tetragonal Pt<sub>2</sub>Si, (100) face, film thickness 3.9 Å by DFT-PBEsol -> N(E) within ~0.2 eV of E<sub>F</sub> 0.456 states/eV per atom
GeSi7 (space group R3), Sb substituting for Ge, 1 in 4 by DFT (r2SCAN) -> a 9.504 Å, lattice parameter c 5.784 Å, average bond length at the dopant site (4 nearest neighbors) 2.608 Å, relative change in mean atomic volume 1.276 %
tetragonal GeSiO<sub>4</sub> (space group P-42<sub>1</sub>m, No. 113), (001) face, film thickness 16.7 Å by HSE06@PBE -> VBM depth below vacuum 7.76 eV
TiNbGe2Si2 (space group F222), (110) surface, 8.5 Å film by DFT-PBEsol -> N(E) within ~0.2 eV of E<sub>F</sub> 0.601 states/eV per atom
MoP (space group P63/mmc), (10-10) surface, 8.3 Å film by DFT-PBEsol -> γ<sub>surf</sub> 1.78 J m⁻²
orthorhombic BiPO<sub>4</sub> (space group Cmcm, No. 63), (001) face, film thickness 10.8 Å by WC -> VBM depth below vacuum 7.21 eV
BiSbTe<sub>3</sub>, neutral V<sub>Te</sub> center (next to 1 Bi and 2 Sb) in a sheet, supercell of 20 atoms by PBE+rVV10L (remark: doubtful) -> VBM depth below vacuum 4.71 eV
SrCaOsH6 (space group F-43m), (110) surface, 7.8 Å film by DFT-PBEsol -> theoretical E<sub>g</sub> (direct) 1.845 eV
rhombohedral LiAgH<sub>3</sub> (space group R3c, No. 161), (11-20) face, film thickness 5.0 Å by DFT-PBE -> N(E) within ~0.2 eV of E<sub>F</sub> 0.045 states/eV per atom
cubic Cd<sub>3</sub>ZnTe<sub>4</sub> (space group P-43m, No. 215) by DFT-PBE -> mean atomic volume 34.5 A^3/atom
monoclinic Co<sub>2</sub>GeSi (space group P2<sub>1</sub>, No. 4), (001) face, film thickness 13.4 Å by MACE-MPA-0 (machine-learned potential) -> γ<sub>surf</sub> 1.73 J m⁻²
monoclinic TeSe (space group C2, No. 5), (100) face, film thickness 22.3 Å by DFT-PBEsol -> mean nearest-neighbour distance 2.613 Å, slab thickness between the outermost nuclei 20.36 Å, minimum interatomic distance 2.530 Å
L10 NiPd by PET-OMat-S (machine-learned potential) -> mean atomic volume 13.2 A^3/atom
HfTiO<sub>4</sub>, (100) film, ~12 Å thick, indexed on the ordered crystal's axes by DFT-PBEsol -> electron affinity 3.75 eV
K4Mg4Sb3As (space group I4mm) by DFT (LDA) (remark: doubtful) -> harmonic average of the effective mass of holes over crystal directions 0.525 mₑ
tetragonal KCu<sub>4</sub>S<sub>3</sub> (space group P4/mmm, No. 123), I<sub>S</sub> center (4-fold site), 1 in every 12 substituted by DFT-PBEsol -> substitutional energy 0.14 eV